DFT (PBEsol) gives H on O's site in a stack of monoclinic HfO2(010) between TiN(001) electrodes (1.8 Å from the electrode's outer plane at interface 1, at a site bonded to 3 Hf + 1 Ti, 9.4×10¹³ per cm²) (remark: one site in one model) a number of Bader electrons that the electrode gains from the defect of 0.44 and a Bader charge of the H atom of -0.57 e.